Computed values

Formula	Space group	Method	Remark	Result
triclinic Sr₂SnF₆	P-1, no. 2	PET-MAD corrected by r²SCAN+rVV10, by classical dynamics	-	activation energy for F diffusion in the perfect crystal from MD with a DFT-corrected potential 0.30 eV; log₁₀ F tracer diffusivity (or upper bound) in the defect-free crystal at 800 K from MD with a DFT-corrected potential -5.30 cm²/s; log₁₀ σ_F (ionic, 800 K, perfect crystal, value or upper limit) 0.05 log₁₀ of S/cm
orthorhombic MgCd	Pmma, no. 51	r2SCAN	-	total magnetic moment per atom 0.00 Bohr magnetons per atom
α-Ba₂P₂O₇	-	r2SCAN	-	single-particle level of the hole polaron measured from the VBM 2.31 eV; hole self-trapping energy 0.88 eV
Cu₃Ga/Ir(111) under −1% strain at 300 °C and 10000 Pa	-	RPBE	counted from water less hydrogen	energy of oxygen in the adsorbed state 0.92 eV